Q: What does LDA give for AgAl5 (space group P2/m, #10)?
A: The density of states N(E) averaged over approximately E_F ± 0.4 eV is 0.358 states/eV per atom.

Q: What does PBEsol give for the (001) surface plane of TiAu4 (space group I4/m, #87) (5.9 Å film)?
A: The workfunction is 4.61 eV.